Rh4Pt5Cu (space group P4/mmm) | DFT-r2SCAN | colour CIELAB (L*): 90 | colour CIELAB (a*): 0.00 | colour CIELAB (b*): 3 | colour CIELAB (C*): 3
BaSrPt2Sn4 (space group Amm2) | DFT-r2SCAN | colour CIELAB (L*): 72 | colour CIELAB (a*): 0.00 | colour CIELAB (b*): -1 | colour CIELAB (C*): 1
Dy2Cu2In (space group P4/mbm) | DFT-r2SCAN | colour CIELAB (L*): 74 | colour CIELAB (a*): 7 | colour CIELAB (b*): 0.00 | colour CIELAB (C*): 7
La4PS3 (space group I4/mmm) | r²SCAN+rVV10 | colour CIELAB (L*): 42 | colour CIELAB (a*): 3 | colour CIELAB (b*): -18 | colour CIELAB (C*): 18
BaSnBi (space group Immm) | r²SCAN+rVV10 | colour CIELAB (L*): 70 | colour CIELAB (a*): 0.00 | colour CIELAB (b*): -4 | colour CIELAB (C*): 4
RhIrPdPt (space group R3m) | DFT-r2SCAN | colour CIELAB (L*): 89 | colour CIELAB (a*): 0.00 | colour CIELAB (b*): 3 | colour CIELAB (C*): 3
Mg2Pt (space group I4/mcm) | DFT-r2SCAN | colour CIELAB (L*): 86 | colour CIELAB (a*): -4 | colour CIELAB (b*): 11 | colour CIELAB (C*): 12
CuAu4 (space group I4/mmm) | DFT-r2SCAN | colour CIELAB (L*): 82 | colour CIELAB (a*): 7 | colour CIELAB (b*): 13 | colour CIELAB (C*): 15
La2NiPd3Ga4 (space group P-4m2) | DFT-r2SCAN | colour CIELAB (L*): 80 | colour CIELAB (a*): 2 | colour CIELAB (b*): 8 | colour CIELAB (C*): 8
strontium monogermanide (SrGe) (space group Pnma) | DFT-r2SCAN | colour CIELAB (L*): 73 | colour CIELAB (a*): -5 | colour CIELAB (b*): 5 | colour CIELAB (C*): 7
Tl3SbO7 (space group Cmcm) | DFT-r2SCAN | colour CIELAB (L*): 52 | colour CIELAB (a*): -1 | colour CIELAB (b*): 1 | colour CIELAB (C*): 2
LaRh2Sn (space group R-3m) | DFT-r2SCAN | colour CIELAB (L*): 79 | colour CIELAB (a*): -2 | colour CIELAB (b*): 2 | colour CIELAB (C*): 3